Relaxed structures from a DFT study of these cases:
- N on O's site with added H near the interface of amorphous Al2O3 on ZnO(11-20)
- N on O's site near the interface of amorphous Al2O3 on ZnO(11-20)

They can include metastable forms and reference structures, such as a clean host or a free molecule. Learned potentials proposed many of the starting structures, and made any amorphous part.

A periodic cell (Al50HNO138Zn64, charge +4, net moment 2 μB), relaxed in HSE06:
254
Lattice="11.2082 0 0 0 10.4233 0 0 0 24.4161" pbc="T T T"
Zn 7.52 2.564 0.318
O 7.681 4.596 0.3
O 9.625 1.993 0.499
O 3.905 7.152 0.482
Zn 9.539 0.009 0.555
Zn 3.823 5.154 0.567
O 7.573 10.088 0.556
Zn 1.938 7.868 0.709
O 3.804 2.06 0.799
Zn 1.914 2.616 0.792
O 1.886 4.633 0.771
O 9.486 7.298 0.757
Zn 7.654 7.995 0.783
O 1.97 9.777 0.764
Zn 3.712 0.047 0.882
Zn 9.396 5.289 0.888
Zn 6.71 5.161 2.036
O 6.739 2.102 2.161
O 4.808 4.637 2.193
O 6.702 7.147 2.239
Zn 4.833 7.78 2.2
Zn 6.699 0.127 2.276
Zn 10.367 2.588 2.265
O 4.87 9.78 2.277
O 10.34 9.843 2.27
Zn 1.024 10.402 2.305
O 1.028 1.972 2.36
Zn 4.867 2.67 2.36
O 10.402 4.579 2.363
O 1.089 7.212 2.394
Zn 10.463 7.878 2.384
Zn 1.047 5.261 2.46
Zn 7.621 2.633 3.847
O 7.587 4.607 3.774
O 3.902 7.187 3.839
O 3.903 1.958 3.911
O 9.475 1.979 3.912
Zn 3.908 5.208 3.874
Zn 7.598 7.793 3.863
O 7.591 9.787 3.86
Zn 3.882 10.391 3.887
Zn 9.456 10.421 3.929
Zn 2.019 2.571 3.961
O 2.046 4.553 3.977
Zn 9.455 5.208 3.983
O 9.475 7.191 3.95
Zn 2.042 7.834 3.978
O 2.001 9.809 3.95
Zn 6.692 5.166 5.444
O 6.707 1.955 5.493
Zn 4.829 2.578 5.532
Zn 10.415 2.577 5.538
O 4.821 4.557 5.511
O 6.677 7.151 5.485
Zn 4.805 7.771 5.491
O 4.822 9.752 5.494
Zn 1.03 10.404 5.539
Zn 6.682 10.397 5.493
O 1.077 1.957 5.587
O 10.414 4.559 5.577
Zn 1.087 5.168 5.585
O 1.075 7.151 5.572
Zn 10.429 7.79 5.56
O 10.37 9.775 5.573
Zn 7.68 7.795 7
Zn 3.798 10.399 7.019
Zn 7.65 2.537 7.114
O 7.636 4.522 7.084
Zn 3.882 5.131 7.141
O 3.848 7.112 7.107
O 3.889 1.949 7.162
O 9.525 1.94 7.211
Zn 2.009 2.565 7.202
O 2.004 4.539 7.223
Zn 9.508 5.153 7.213
O 9.507 7.149 7.215
Zn 1.981 7.752 7.191
O 1.952 9.735 7.159
O 7.616 9.756 7.159
Zn 9.492 10.391 7.224
O 6.599 7.053 8.576
O 4.695 9.723 8.614
Zn 6.71 5.012 8.717
Zn 4.696 7.765 8.713
Zn 6.57 10.361 8.683
O 6.736 1.895 8.789
Zn 4.851 2.535 8.766
Zn 10.464 2.566 8.812
O 4.823 4.511 8.797
Zn 10.432 7.741 8.829
Zn 1.119 10.36 8.791
O 1.127 1.917 8.881
O 10.424 4.546 8.874
Zn 1.108 5.139 8.86
O 1.107 7.135 8.888
O 10.412 9.735 8.9
H 7.035 7.445 9.335
Zn 3.886 10.392 10.235
O 7.637 4.48 10.346
Zn 7.692 2.476 10.401
O 4.008 7.099 10.445
Zn 2.127 7.731 10.443
N 6.736 9.332 10.422
O 2.069 9.712 10.419
O 9.585 1.84 10.489
O 4.013 1.899 10.456
Zn 2.122 2.533 10.469
O 2.075 4.519 10.476
Zn 3.951 5.094 10.452
Zn 9.503 5.11 10.529
O 9.524 7.164 10.507
Zn 10.005 10.397 10.644
Zn 7.983 8.038 11.229
O 5.621 9.438 11.216
O 6.795 1.813 12.124
Zn 10.65 2.439 12.067
O 10.574 4.399 12.087
Zn 6.839 5.066 12.074
Zn 4.963 7.516 12.107
Zn 10.603 7.568 12.132
O 1.32 1.81 12.161
Zn 4.864 2.482 12.152
O 4.913 4.51 12.17
Zn 1.212 5.095 12.184
O 1.311 7.152 12.234
Zn 1.348 10.262 12.194
O 10.626 9.579 12.284
O 6.805 7.008 12.495
Zn 6.572 10.366 12.71
O 8.112 4.128 13.131
O 8.127 9.214 13.074
O 9.325 6.507 13.236
O 2.889 9.371 13.179
O 9.337 1.524 13.445
O 2.463 4.241 13.432
O 3.675 1.64 13.481
Al 7.814 2.478 13.476
O 3.789 6.772 13.487
Al 2.33 7.749 13.6
Al 9.748 4.815 13.703
Al 4.021 5.022 13.702
Al 2.147 2.507 13.751
Al 8.025 7.546 13.821
Al 9.604 9.946 13.976
Al 3.781 0.059 14.227
O 0.536 2.929 14.354
O 0.198 5.575 14.444
O 5.525 10.144 14.36
O 11.139 0.265 14.666
O 6.768 2.061 14.821
Al 10.398 1.963 14.886
O 9.726 8.308 14.92
O 4.868 4.253 15.001
O 1.278 8.16 15.028
O 9.528 3.704 15.152
Al 11.022 7.114 15.195
Al 1.274 4.386 15.361
O 7.424 7.277 15.418
O 8.53 0.049 15.501
Al 6.786 0.376 15.464
O 2.63 0.229 15.627
O 2.479 2.921 15.778
O 2.715 5.537 15.815
Al 1.007 9.839 15.758
Al 6.094 3.261 15.958
O 6.893 4.843 16.377
O 4.905 7.782 16.363
Al 3.666 4.123 16.479
Al 6.196 6.49 16.546
O 10.187 1.811 16.641
Al 8.764 7.587 16.596
O 10.278 6.636 16.72
Al 3.189 1.514 16.914
O 4.664 2.618 16.923
Al 10.032 3.558 16.853
O 0.405 4.356 16.981
Al 3.433 6.78 17.036
O 6.298 0.04 17.082
Al 9.479 0.186 17.101
O 11.175 9.771 17.233
O 7.249 2.635 17.334
O 4.683 5.502 17.481
Al 5.008 9.111 17.703
O 1.73 6.892 17.769
O 8.868 8.917 17.78
O 3.894 0.048 17.864
Al 7.475 4.304 17.924
O 7.386 6.901 17.866
Al 0.206 5.973 18.04
O 9.212 4.415 18.201
Al 6.996 1.197 18.283
O 2.083 1.551 18.378
O 2.915 4.035 18.394
O 3.893 7.893 18.515
O 8.682 0.802 18.634
Al 7.648 8.277 18.946
Al 11.04 9.058 18.902
Al 1.371 3.097 18.965
Al 4.518 4.536 18.992
Al 2.789 0.14 19.218
O 6.267 4.167 19.223
O 10.648 7.318 19.196
Al 2.348 7.714 19.212
O 6.164 9.21 19.18
O 10.877 2.5 19.317
O 1.582 9.274 19.347
O 0.519 4.819 19.479
Al 10.01 4.014 19.807
O 6.273 1.505 19.958
Al 9.718 1.362 20.061
O 10.372 10.059 20.237
O 8.638 2.834 20.359
Al 6.943 3.146 20.548
O 2.108 6.704 20.536
O 8.124 7.751 20.544
Al 5.695 10.302 20.507
O 3.899 10.284 20.648
O 1.885 3.089 20.736
O 4.055 4.815 20.662
Al 2.167 4.898 20.709
Al 9.751 6.957 20.728
O 9.47 5.22 21.004
O 6.78 4.46 21.758
O 10.98 7.657 21.812
O 6.648 9.668 21.844
O 10.307 1.475 21.942
O 1.423 0.24 21.965
Al 5.159 5.123 22.022
Al 10.902 10.195 21.966
Al 1.739 2.032 22.112
O 5.407 6.872 22.119
Al 7.075 7.797 22.122
Al 1.509 7.11 22.189
Al 3.124 10.118 22.33
O 1.784 5.295 22.391
O 3.368 1.581 22.636
Al 8.459 4.935 22.587
O 2.833 8.281 22.601
O 8.545 6.8 22.796
O 8.518 3.094 22.852
Al 10.236 2.654 23.35
O 4.567 4.173 23.413
Al 4.538 7.926 23.396
O 10.181 9.434 23.408
O 0.875 2.793 23.477
Al 10.202 7.632 23.52
O 4.507 9.794 23.533
O 6.12 1.564 23.624
Al 4.562 2.398 23.628
O 10.295 4.583 23.622
Al 6.346 10.163 23.589
Al 0.833 4.949 23.785
O 6.38 8.245 23.792
O 0.662 6.864 23.931

A periodic cell (Al50NO138Zn64, net moment 1 μB), relaxed in r2SCAN:
253
Lattice="11.2082 0 0 0 10.4233 0 0 0 24.4161" pbc="T T T"
Zn 7.53 2.71 0.255
O 3.938 7.171 0.513
O 9.66 1.742 0.587
Zn 3.822 5.172 0.623
O 7.557 10.066 0.595
Zn 9.547 10.209 0.597
O 7.54 4.626 0.689
O 3.775 2.093 0.842
Zn 1.856 2.63 0.787
O 1.86 4.634 0.758
O 9.464 7.296 0.846
Zn 1.991 7.927 0.78
Zn 7.628 7.951 0.829
O 1.986 9.829 0.796
Zn 3.732 0.087 0.931
Zn 9.294 5.265 0.945
O 6.713 2.096 2.175
Zn 6.627 5.215 2.247
Zn 6.718 0.141 2.303
Zn 10.331 2.531 2.253
O 4.72 4.659 2.288
Zn 4.816 7.816 2.261
O 4.866 9.805 2.326
O 10.37 9.78 2.348
Zn 1.018 10.412 2.344
O 1.023 1.976 2.377
Zn 4.873 2.694 2.394
O 10.396 4.529 2.369
O 1.115 7.189 2.428
O 6.671 7.212 2.353
Zn 10.471 7.826 2.442
Zn 1.022 5.238 2.472
Zn 7.596 2.628 3.847
O 3.888 1.971 3.932
O 9.453 1.965 3.916
O 7.569 4.6 3.908
O 3.895 7.21 3.901
O 7.594 9.793 3.892
Zn 3.883 10.41 3.942
Zn 2.013 2.577 3.967
O 2.011 4.556 4
Zn 3.86 5.235 3.958
Zn 9.441 5.172 3.995
O 9.472 7.152 3.997
Zn 2.033 7.842 4.028
Zn 7.606 7.81 3.972
O 2.008 9.811 3.971
Zn 9.457 10.412 3.967
O 6.688 1.949 5.484
Zn 10.402 2.562 5.534
Zn 6.674 5.187 5.545
O 4.818 9.762 5.53
Zn 6.684 10.392 5.54
O 1.063 1.945 5.568
Zn 4.828 2.585 5.555
O 10.412 4.54 5.582
O 4.803 4.563 5.551
Zn 1.065 5.178 5.614
O 1.079 7.155 5.611
O 6.685 7.163 5.587
Zn 4.821 7.789 5.556
Zn 10.414 7.777 5.607
O 10.394 9.756 5.58
Zn 1.049 10.392 5.582
O 3.882 1.93 7.149
Zn 7.628 2.525 7.116
O 7.629 4.504 7.125
O 7.613 9.731 7.141
Zn 3.861 10.373 7.134
O 9.496 1.898 7.157
Zn 2.021 2.56 7.165
O 2.018 4.534 7.209
Zn 9.487 5.142 7.22
Zn 3.886 5.16 7.192
O 3.894 7.134 7.172
O 9.489 7.122 7.217
Zn 2.03 7.762 7.227
Zn 7.614 7.755 7.221
O 1.994 9.736 7.176
Zn 9.478 10.341 7.237
O 6.704 1.878 8.731
Zn 6.689 5.095 8.743
O 4.805 9.719 8.697
O 1.115 1.901 8.791
Zn 4.852 2.507 8.761
Zn 10.447 2.502 8.758
O 4.817 4.484 8.792
O 10.446 4.477 8.812
Zn 1.094 5.13 8.842
O 6.7 7.057 8.833
Zn 10.439 7.73 8.823
Zn 4.85 7.753 8.8
Zn 1.085 10.343 8.809
Zn 6.689 10.293 8.817
O 1.106 7.111 8.855
O 10.426 9.71 8.863
Zn 7.675 2.445 10.321
Zn 2.114 2.542 10.339
O 7.66 4.428 10.303
N 7.705 9.627 10.315
O 9.552 1.823 10.382
O 3.964 1.897 10.407
Zn 3.924 5.083 10.434
O 9.555 7.01 10.423
O 3.945 7.051 10.407
Zn 2.109 7.722 10.421
Zn 7.668 7.69 10.445
O 2.047 9.688 10.379
Zn 3.923 10.321 10.377
O 2.027 4.519 10.461
Zn 9.526 5.031 10.47
Zn 9.529 10.246 10.569
O 5.084 9.589 11.699
Zn 10.554 2.38 11.927
O 1.226 1.791 11.98
O 6.805 1.805 12.041
Zn 6.811 5.027 11.979
Zn 10.464 7.611 12.047
Zn 4.901 7.728 12.04
Zn 4.885 2.379 12.093
O 10.542 4.345 12.072
O 4.92 4.442 12.076
Zn 1.212 10.207 12.097
Zn 6.809 10.189 12.062
Zn 1.153 5.146 12.179
O 6.754 6.993 12.25
O 1.235 7.179 12.223
O 10.53 9.593 12.217
O 8.047 4.116 13.125
O 9.27 6.519 13.235
O 8.05 9.269 13.235
O 2.701 9.433 13.205
O 2.487 4.21 13.308
O 9.347 1.526 13.412
O 3.614 1.656 13.418
Al 7.787 2.431 13.407
Al 2.076 2.492 13.407
O 3.79 6.765 13.386
Al 2.34 7.758 13.547
Al 9.693 4.823 13.645
Al 4.044 5.005 13.572
Al 7.862 7.538 13.561
Al 9.62 9.949 13.903
Al 3.76 0.065 14.173
O 0.665 2.855 14.371
O 0.254 5.518 14.358
O 5.396 10.088 14.527
O 11.166 0.279 14.606
O 6.833 1.994 14.81
Al 10.447 1.965 14.835
O 10.007 8.369 14.835
O 4.919 4.186 14.857
O 9.57 3.692 15.07
Al 11.183 7.058 15.131
O 1.42 8.111 15.082
O 7.554 7.354 15.329
Al 6.784 0.259 15.37
Al 1.311 4.314 15.372
O 8.57 10.382 15.52
O 2.614 0.281 15.645
O 2.768 5.535 15.694
Al 1.032 9.833 15.691
Al 6.196 3.223 15.93
O 2.469 3.018 16.055
O 6.879 4.874 16.247
Al 3.808 4.139 16.289
O 4.993 7.708 16.325
Al 9.019 7.839 16.255
Al 6.347 6.553 16.415
O 10.172 1.821 16.598
O 10.328 6.678 16.628
Al 9.954 3.572 16.798
Al 3.2 1.551 16.921
O 4.724 2.648 16.912
O 0.329 4.385 16.898
Al 3.456 6.73 16.973
O 6.363 0.071 17.071
Al 9.48 0.2 17.084
O 11.157 9.755 17.197
O 7.325 2.768 17.341
O 4.547 5.359 17.493
Al 5.048 9.127 17.632
O 1.745 6.804 17.73
O 8.764 8.806 17.689
O 3.943 0.066 17.861
Al 7.428 4.596 17.921
Al 0.182 5.914 17.988
O 7.213 6.6 18.002
Al 7.044 1.281 18.217
O 9.196 4.457 18.163
O 3.889 7.896 18.403
O 2.15 1.576 18.463
O 8.694 0.752 18.613
O 2.793 4.143 18.913
Al 7.618 8.103 18.871
Al 11.119 9.035 18.853
Al 1.331 3.051 19.115
Al 4.511 4.513 19.073
O 10.698 7.312 19.127
Al 2.374 7.645 19.15
O 6.162 9.104 19.145
Al 2.846 0.125 19.22
O 6.27 4.178 19.239
O 1.646 9.235 19.313
O 10.869 2.399 19.356
O 0.403 4.762 19.424
Al 9.979 3.963 19.754
O 6.301 1.484 19.908
Al 9.695 1.27 20.086
O 10.4 9.957 20.183
O 8.654 2.787 20.315
Al 5.747 10.265 20.445
Al 6.981 3.142 20.527
O 2.196 6.646 20.5
O 8.17 7.743 20.498
Al 9.812 6.968 20.649
Al 2.319 4.806 20.689
O 3.941 10.302 20.665
O 4.195 4.742 20.814
O 1.755 3.04 20.893
O 9.484 5.242 20.919
O 6.884 4.39 21.813
O 11.043 7.657 21.769
O 6.659 9.662 21.837
O 1.391 0.156 22.025
O 10.146 1.173 21.968
Al 10.885 9.92 21.954
Al 5.295 5.09 22.126
O 5.467 6.851 22.145
Al 1.611 7.106 22.15
Al 7.112 7.795 22.118
Al 1.646 1.961 22.218
Al 3.149 10.115 22.344
O 1.821 5.282 22.378
Al 8.654 4.949 22.517
O 2.942 8.278 22.538
O 3.306 1.578 22.721
O 8.485 6.801 22.787
O 8.79 3.303 23.109
Al 10.118 2.261 23.373
Al 4.585 7.928 23.411
O 10.16 9.232 23.444
O 0.673 2.746 23.512
O 4.63 4.178 23.517
O 6.127 1.582 23.621
O 10.298 5.332 23.607
Al 10.22 7.375 23.563
O 4.522 9.816 23.577
Al 6.365 10.172 23.607
Al 4.556 2.401 23.673
Al 0.839 5.111 23.789
O 6.396 8.256 23.808
O 0.872 7.006 23.92

A periodic cell (Al50NO138Zn64, charge -1), relaxed in r2SCAN:
253
Lattice="11.2082 0 0 0 10.4233 0 0 0 24.4161" pbc="T T T"
Zn 7.505 2.729 0.256
O 3.928 7.183 0.515
O 9.683 1.748 0.596
Zn 3.818 5.185 0.62
O 7.555 10.079 0.57
Zn 9.549 10.218 0.594
O 7.529 4.647 0.686
O 3.774 2.104 0.843
Zn 1.857 2.644 0.798
O 1.858 4.642 0.757
O 9.462 7.302 0.845
Zn 1.977 7.936 0.776
Zn 7.626 7.958 0.813
O 1.979 9.838 0.798
Zn 3.724 0.096 0.93
Zn 9.289 5.271 0.947
O 6.72 2.113 2.162
Zn 6.723 0.155 2.283
Zn 10.342 2.543 2.262
O 4.72 4.674 2.283
Zn 6.627 5.237 2.252
O 6.673 7.232 2.346
Zn 4.817 7.834 2.259
O 4.869 9.824 2.32
O 10.374 9.791 2.342
Zn 1.021 -0.001 2.355
O 1.035 1.988 2.39
Zn 4.878 2.709 2.394
O 10.399 4.542 2.367
O 1.119 7.204 2.433
Zn 10.472 7.838 2.441
Zn 1.025 5.253 2.475
Zn 7.611 2.646 3.839
Zn 3.894 0.004 3.95
O 3.901 1.988 3.932
O 9.468 1.981 3.923
O 7.578 4.617 3.899
O 3.903 7.227 3.899
O 7.607 9.81 3.86
Zn 9.471 0.002 3.971
Zn 2.024 2.592 3.987
O 2.017 4.572 4.001
Zn 9.451 5.187 4.004
Zn 3.866 5.252 3.96
O 9.482 7.167 3.998
Zn 7.617 7.828 3.967
Zn 2.039 7.858 4.036
O 2.02 9.827 3.973
O 6.706 1.97 5.47
Zn 10.423 2.572 5.55
O 4.815 4.581 5.545
Zn 6.69 5.203 5.548
O 4.837 9.779 5.53
Zn 6.704 10.413 5.517
O 1.089 1.962 5.59
Zn 4.846 2.601 5.559
O 10.428 4.551 5.58
Zn 1.079 5.191 5.63
O 1.096 7.169 5.62
O 6.698 7.177 5.575
Zn 4.837 7.806 5.557
Zn 10.428 7.795 5.614
O 10.422 9.771 5.565
Zn 1.074 10.407 5.602
O 3.908 1.942 7.146
Zn 7.659 2.535 7.111
O 7.649 4.514 7.113
O 7.642 9.742 7.082
O 9.526 1.905 7.167
Zn 2.045 2.57 7.208
O 2.035 4.546 7.217
Zn 3.9 5.179 7.192
Zn 9.507 5.153 7.231
O 9.508 7.131 7.214
O 3.911 7.153 7.168
Zn 2.043 7.778 7.248
Zn 7.635 7.776 7.218
O 2.042 9.752 7.175
Zn 9.502 10.341 7.246
Zn 3.907 10.385 7.158
O 6.728 1.911 8.715
Zn 6.715 5.089 8.749
O 4.838 9.731 8.735
O 1.16 1.925 8.84
Zn 4.876 2.531 8.763
Zn 10.478 2.494 8.787
O 4.825 4.512 8.792
O 10.465 4.473 8.807
O 6.715 7.047 8.805
Zn 10.463 7.742 8.832
Zn 4.883 7.763 8.794
O 10.506 9.711 8.813
Zn 6.761 10.317 8.805
Zn 1.133 10.365 8.82
Zn 1.109 5.126 8.867
O 1.136 7.107 8.866
Zn 7.715 2.415 10.334
O 7.668 4.416 10.306
N 7.708 9.656 10.311
O 9.608 1.834 10.414
O 3.977 1.91 10.383
Zn 3.917 5.13 10.421
O 9.576 6.98 10.406
O 3.962 7.11 10.416
Zn 7.72 7.751 10.384
O 2.058 9.699 10.4
Zn 3.928 10.341 10.368
Zn 2.114 2.53 10.461
O 2.041 4.522 10.487
Zn 9.538 5.008 10.477
Zn 2.092 7.735 10.463
Zn 9.519 10.226 10.517
Zn 6.848 10.171 11.941
O 6.778 1.833 12.023
Zn 10.616 2.348 11.993
Zn 4.891 2.467 12.048
Zn 6.819 5.058 11.97
Zn 10.442 7.598 12.05
O 4.911 9.725 11.956
O 1.295 1.777 12.115
O 10.526 4.328 12.085
O 4.903 4.492 12.058
Zn 4.903 7.736 12.05
Zn 1.176 10.216 12.129
Zn 1.15 5.09 12.219
O 1.215 7.143 12.23
O 10.513 9.573 12.217
O 6.715 7.011 12.268
O 8.01 4.115 13.135
O 9.229 6.51 13.225
O 2.634 9.413 13.22
O 8.017 9.266 13.27
O 9.304 1.528 13.418
O 3.72 1.602 13.369
Al 7.746 2.425 13.4
O 2.477 4.166 13.374
O 3.754 6.77 13.39
Al 4.136 10.312 13.518
Al 9.653 4.813 13.644
Al 4.023 5.013 13.561
Al 7.832 7.546 13.579
Al 2.291 7.749 13.573
Al 2.163 2.398 13.682
Al 9.581 9.93 13.9
O 0.586 2.859 14.366
O 0.218 5.524 14.355
O 11.093 0.26 14.614
O 5.449 9.965 14.553
Al 10.395 1.945 14.845
O 6.792 1.977 14.809
O 4.919 4.212 14.843
O 9.956 8.346 14.851
O 9.527 3.707 15.088
Al 11.14 7.055 15.139
O 1.367 8.097 15.095
Al 1.284 4.329 15.316
O 7.527 7.319 15.348
Al 6.786 0.235 15.365
O 8.557 10.386 15.542
O 2.734 5.546 15.712
Al 0.982 9.84 15.704
O 2.42 0.343 15.761
O 2.508 2.992 15.823
Al 6.165 3.207 15.934
Al 3.788 4.152 16.251
O 6.86 4.849 16.256
O 4.974 7.695 16.332
Al 8.982 7.818 16.273
Al 6.311 6.523 16.427
O 10.145 1.826 16.617
O 10.298 6.651 16.642
Al 9.961 3.579 16.791
Al 3.158 1.514 16.858
O 4.667 2.684 16.93
O 0.355 4.363 16.897
Al 3.432 6.742 16.974
O 6.347 0.061 17.07
Al 9.455 0.2 17.092
O 11.084 9.734 17.218
O 7.283 2.746 17.352
O 4.532 5.368 17.48
Al 5.024 9.139 17.599
O 1.72 6.813 17.741
O 8.705 8.779 17.703
O 3.953 0.091 17.874
Al 7.41 4.57 17.92
Al 0.172 5.912 17.985
O 7.179 6.563 18.023
Al 7.019 1.258 18.22
O 9.182 4.435 18.163
O 2.141 1.611 18.447
O 3.858 7.918 18.395
O 8.671 0.741 18.629
O 2.759 4.165 18.891
Al 7.57 8.074 18.875
Al 11.087 9.038 18.866
Al 4.489 4.489 19.038
Al 1.309 3.058 19.108
O 10.679 7.313 19.136
Al 2.349 7.668 19.147
O 6.127 9.091 19.144
Al 2.824 0.149 19.193
O 6.246 4.163 19.239
O 1.618 9.258 19.317
O 10.853 2.395 19.381
O 0.375 4.765 19.426
Al 9.954 3.958 19.756
O 6.278 1.474 19.915
Al 9.669 1.269 20.091
O 10.375 9.955 20.209
O 8.63 2.783 20.326
Al 5.71 10.255 20.431
Al 6.953 3.131 20.523
O 2.18 6.662 20.498
O 8.14 7.729 20.506
Al 9.789 6.961 20.646
Al 2.304 4.821 20.669
O 3.906 10.311 20.663
O 4.176 4.74 20.788
O 1.749 3.053 20.886
O 9.456 5.236 20.923
O 6.859 4.384 21.812
O 11.018 7.627 21.779
O 6.63 9.659 21.829
O 1.369 0.176 22.043
O 10.129 1.19 21.985
Al 10.867 9.945 21.968
Al 5.269 5.092 22.105
O 5.443 6.853 22.145
Al 7.09 7.793 22.115
Al 1.633 1.983 22.215
Al 1.593 7.105 22.15
Al 3.127 10.126 22.339
O 1.814 5.284 22.37
Al 8.624 4.949 22.52
O 2.919 8.286 22.542
O 3.288 1.592 22.724
O 8.457 6.797 22.8
O 8.766 3.307 23.126
Al 10.108 2.282 23.383
Al 4.566 7.937 23.408
O 10.155 9.23 23.445
O 0.664 2.789 23.508
O 4.61 4.188 23.507
O 6.111 1.591 23.614
O 10.287 5.33 23.606
Al 10.213 7.368 23.558
O 4.505 9.825 23.572
Al 6.349 10.179 23.593
Al 4.543 2.412 23.668
Al 0.83 5.091 23.779
O 6.376 8.263 23.806
O 0.865 6.999 23.924
